- the gas-phase dissociation InH3(NCMe) → InH3 + MeCN, NCMe: acetonitrile: B2GP-PLYP-D3(BJ)//ωB97X-D3(BJ) (remark: not checked against measurements) BDE at 0 K 0.57 eV
- gaseous Te(NMe2), name: (dimethylamido)tellurium: CCSD(T)//ωB97X-D3(BJ) (remark: not checked against measurements) vertical ionization potential 7.39 eV, adiabatic IP 7.34 eV, vertical EA 1.18 eV, EA_ad 1.68 eV, VDE (anion) 1.80 eV
- Si, V_Si–V_Si pair, in its lowest form at each charge: HSE06 (remark: the spin is unsure) formation energy relative to the unstrained crystal at -1.5% hydrostatic volume strain, defect charge 0 -285 meV, formation energy relative to the unstrained crystal at +1.5% hydrostatic volume strain, defect charge 0 238 meV, formation energy shift for q = 0 under -2% in-plane biaxial strain on (001), energetically preferred orientation -1015 meV, formation energy shift for q = 0 under +2% in-plane biaxial strain on (001), energetically preferred orientation 117 meV, change in defect formation energy at -1% strain under uniaxial stress along [110] for charge state 0, most favorable orientation -414 meV, change in defect formation energy at +1% strain under uniaxial stress along [110] for charge state 0, most favorable orientation -1 meV
- sinoite (Si2N2O), V_O–V_O pair, charge -1, spin 1/2, about Cs symmetry: r²SCAN on HSE06 geometries total spin population on the N atoms 0.27 electrons, total spin population on the O atoms 0.03 electrons, total spin population on the Si atoms 0.70 electrons
- ZnTe, N_Te–H_i pair, charge 0, C3v symmetry, local vibrational mode: the 3rd highest of 5, 2-fold degenerate: HSE06 at r²SCAN's lattice ω_harm (64-site cell, 1 k-point) 495 cm⁻¹
- gas-phase ligand exchange ScCp2Cl + AlH3 → ScHCp2 + AlH2Cl: collision-limit rate theory on ωB97M-V//ωB97X-D3(BJ) (remark: not checked against measurements; no saddle was found, and the real rate may be far lower; the pair may be trapped as a complex) log10 of an upper limit on the reaction probability per collision at 100 °C in the high-pressure limit -6.5, log10 of an upper limit on the reaction probability per collision at 200 °C in the high-pressure limit -5.0, log10 of an upper limit on the reaction probability per collision at 300 °C in the high-pressure limit -4.0, log10 of an upper limit on the reaction probability per collision at 400 °C in the high-pressure limit -3.3
- LaPd2Al2 (P4/nmm), r2SCAN structure: r²SCAN + spin-orbit coupling + Boltzmann transport with a constant mean free path (remark: not checked against measurements) orbital magnetoresistance with the field perpendicular to the current (three-axis average, field × mean free path = 100 T nm) 2.9 %, orbital magnetoresistance with the field perpendicular to the current (three-axis average, field × mean free path = 1000 T nm) 73 %, orbital contribution to the longitudinal magnetoresistance at Bλ = 100 T nm, averaged over x, y and z 1.3 %, orbital contribution to the longitudinal magnetoresistance at Bλ = 1000 T nm, averaged over x, y and z 21 %
- P42/nmc tetragonal Hf0.5Zr0.5O2, Sr on 6.25% of cation sites, compensating O vacancies on 3.12% of O sites, stress-free, one quasi-random Hf15Zr15Sr2O62 cell: r²SCAN+rVV10 (remark: the tetragonal cell is distorted, and is tetragonal only on average) effective CN of Sr 6.9, average first-shell bond length of Sr 2.470 Å, effective CN of Hf 6.6, average first-shell bond length of Hf 2.129 Å, effective CN of Zr 6.8, average first-shell bond length of Zr 2.156 Å
- amorphous InGaZnO4 with a low mass density of 5.53 g cm⁻³, In atom (with a share of the trapped electrons; neighbours O at 2.08, 2.09 and 2.18 Å; nearest metal Ga at 2.60 Å; 2.91 Å from the defect) at interstitial H (charge -1; as a hydroxyl; nearest metals Zn at 2.3 Å, In at 2.6 Å, Zn at 2.9 Å, In at 2.9 Å and Ga at 2.9 Å): r2SCAN (remark: such values missed their lab check, which had only other elements; a learned potential made the glass; metals trap two of the electrons, and in HSE06 such forms are almost never as stable as charge +1) ¹¹⁵In quadrupolar coupling constant C_Q -418 MHz, EFG asymmetry parameter η 0.35
- α-Al2O3 (R-3c), H_i defect, charge +1, no free-carrier scattering, 1e20 defects/cm³: HSE06 (partly with r²SCAN force constants) + T-matrix and Boltzmann transport (remark: the same calculation in r2SCAN missed its lab check on dopants that give free carriers; the defect's scattering is probably a little low) average inverse relaxation time for phonon-defect scattering at 2 THz (force-constant change ΔK only) 0.18 ns⁻¹, average inverse relaxation time for phonon-defect scattering at 3 THz (force-constant change ΔK only) 1.0 ns⁻¹, average inverse relaxation time for phonon-defect scattering at 4 THz (force-constant change ΔK only) 4.0 ns⁻¹, average inverse relaxation time for phonon-defect scattering at 6 THz (force-constant change ΔK only) 39 ns⁻¹, average inverse relaxation time for phonon-defect scattering at 8 THz (force-constant change ΔK only) 58 ns⁻¹, average inverse relaxation time for phonon-defect scattering at 12 THz (force-constant change ΔK only) 93 ns⁻¹
- polar dissociation of an isolated Ir(SiH3)(CO) molecule to Ir(CO)⁺ and SiH3⁻ by electron impact: CCSD(T)//ωB97X-D3(BJ) (remark: not checked against measurements; includes a large, rough spin-orbit shift) 0 K thermochemical threshold energy 10.22 eV
- SiHCl3 on Ir(111): rev-vdW-DF2 (remark: this method missed its lab check; some starts fell apart, so it may be short-lived) adsorption energy (negative values indicate binding) -0.46 eV, formation energy E_f with respect to gaseous HCl, SiH4 and H2 -2.88 eV